Simulation summary

formula	symmetry	system	functional	remark	substitution energy [eV]
Sr3Ca2O5	C2/m	Ba substituting for Sr (site 2 of 2), 1 in 9	PET-OMAD-S (machine-learned potential)	-	0.93
diamond cubic elemental silicon	Fd3̄m, cubic	In_Si, 1 in 32	DFT-LDA	doubtful: it includes the strain energy of another functional's geometry	1.22
Al2 As1 In5 P6	Imm2, orthorhombic	Zn_Al (next to 4 P), 1 in 4	SevenNet-l3i5 (machine-learned potential)	-	0.84
O4 Pt1 Ru1	Cmmm, orthorhombic	F_O (next to 1 Pt and 2 Ru), 1 in 16	SevenNet-l3i5 (machine-learned potential)	-	-0.70